Computed values

Calculations on PtSi3P2 (P1, no. 1) with r2SCAN yield a mass density of 5.51 g cm⁻³, a decomposition energy ΔEd (compound minus competing phases) of -61 meV atom⁻¹ and an E_coh per atom of 4.87 eV per atom.

Calculations on Sm3Fe4ThO12 (P1) with HSE06 yield a mass density of 7.68 g cm⁻³ and a decomposition energy ΔEd (compound minus competing phases) of 34 meV atom⁻¹.

With PBE, we obtain for HoVRu4Ge2 (I41/amd) (no spin) a mass density of 10.65 g cm⁻³ and a DOS at the Fermi level of 0.14 per eV per atom.

With r2SCAN+U, we obtain for MgVO3 (Cc) a mass density of 4.15 g cm⁻³ and a decomposition energy ΔEd (compound minus competing phases) of 54 meV atom⁻¹.

Calculations on Cu2CO3Br2 (C2, no. 5) with r2SCAN+rVV10 yield a mass density of 4.63 g cm⁻³, a decomposition energy ΔEd (compound minus competing phases) of 77 meV atom⁻¹ and an E_coh per atom of 4.27 eV per atom.

With r2SCAN+rVV10, we obtain for Bi3MgSr2Cs3 (Cmme, no. 67) a mass density of 5.00 g cm⁻³ and an E_coh per atom of 2.55 eV per atom.

Calculations on Na2MoO4 (Fddd) with r2SCAN yield a mass density of 3.27 g cm⁻³, a decomposition energy ΔEd (compound minus competing phases) of 37 meV atom⁻¹ and an E_coh per atom of 4.94 eV per atom. In the lab, Na2MoO4 (Fd-3m) shows a density of 3.5 g/cm³.

Calculations on BiLu2LaO6 (Pmc21, no. 26) (NM calculation) with PBE yield a mass density of 8.86 g cm⁻³ and an E_coh per atom of 6.28 eV per atom.

With r2SCAN+D4, we obtain for C4N2Cl6 (P2/m, no. 10) a mass density of 1.53 g cm⁻³.

With r2SCAN+rVV10, we obtain for SnZrSeS2 (Pnma, no. 62) a mass density of 4.72 g cm⁻³, a decomposition energy ΔEd (compound minus competing phases) of 10 meV atom⁻¹ and an E_coh per atom of 4.92 eV per atom.

Calculations on Sn3Cs4I2Br10 (C2/m, no. 12) with r2SCAN+rVV10 yield a mass density of 4.43 g cm⁻³, a decomposition energy ΔEd (compound minus competing phases) of 26 meV atom⁻¹ and an E_coh per atom of 2.97 eV per atom.

Calculations on TiCaLi2O4 (Pc, no. 7) with r2SCAN+U yield a mass density of 2.75 g cm⁻³ and a decomposition energy ΔEd (compound minus competing phases) of 62 meV atom⁻¹.

Calculations on B19 RhMo with r2SCAN yield a mass density of 11.40 g cm⁻³, a decomposition energy ΔEd (compound minus competing phases) of 0 meV atom⁻¹, an E_coh per atom of 5.73 eV per atom and a DOS at the Fermi level of 0.74 per eV per atom.

Calculations on ScKCs2Br6 (Fm-3m, no. 225) with r2SCAN yield a mass density of 3.62 g cm⁻³, a decomposition energy ΔEd (compound minus competing phases) of 8 meV atom⁻¹ and an E_coh per atom of 3.47 eV per atom.

Calculations on BaSnS2 (C2/c) with r2SCAN+rVV10 yield a mass density of 4.58 g cm⁻³, a decomposition energy ΔEd (compound minus competing phases) of 46 meV atom⁻¹ and an E_coh per atom of 4.45 eV per atom. In experiments on BaSnS2 (monoclinic, P21/c), the density is 4.6298 g/cm³ (from X-ray cell).

Calculations on Co2P3O10 (P21, no. 4) with r2SCAN+U yield a mass density of 3.60 g cm⁻³ and a decomposition energy ΔEd (compound minus competing phases) of 28 meV atom⁻¹.

Calculations on CoBaS2 (Cmcm, no. 63) with r2SCAN yield a mass density of 4.55 g cm⁻³, a decomposition energy ΔEd (compound minus competing phases) of 9 meV atom⁻¹ and an E_coh per atom of 4.63 eV per atom.

With r2SCAN+rVV10, we obtain for Sr2GeTcO6 (Cmmm, no. 65) a mass density of 6.30 g cm⁻³, a decomposition energy ΔEd (compound minus competing phases) of 35 meV atom⁻¹ and an E_coh per atom of 5.66 eV per atom.

Calculations on Sn2PbBr2F4 (Fmm2, no. 42) with vdW-DF-cx yield a mass density of 6.01 g cm⁻³.

With r2SCAN, we obtain for ScYGe (P-62m, no. 189) a mass density of 4.95 g cm⁻³, a decomposition energy ΔEd (compound minus competing phases) of -33 meV atom⁻¹, an E_coh per atom of 4.86 eV per atom and a DOS at the Fermi level of 0.36 per eV per atom.

With PBE, we obtain for La5IrPb3 (P63/mcm) a mass density of 8.43 g cm⁻³, a decomposition energy ΔEd (compound minus competing phases) of -22 meV atom⁻¹, an E_coh per atom of 4.81 eV per atom and a DOS at the Fermi level of 0.40 per eV per atom.

Calculations on CuMnGe (P4/nmm, no. 129) with r2SCAN yield a mass density of 7.33 g cm⁻³, a decomposition energy ΔEd (compound minus competing phases) of -16 meV atom⁻¹, an E_coh per atom of 3.79 eV per atom and a DOS at the Fermi level of 0.31 per eV per atom.

With r2SCAN, we obtain for VFe2NiO6 (C2, no. 5) a mass density of 5.36 g cm⁻³, a decomposition energy ΔEd (compound minus competing phases) of 59 meV atom⁻¹ and an E_coh per atom of 5.41 eV per atom.

Calculations on Ni2VTiSi2 (Pmn21, no. 31) with r2SCAN yield a mass density of 6.03 g cm⁻³, a decomposition energy ΔEd (compound minus competing phases) of 5 meV atom⁻¹, an E_coh per atom of 5.40 eV per atom and a DOS at the Fermi level of 0.31 per eV per atom.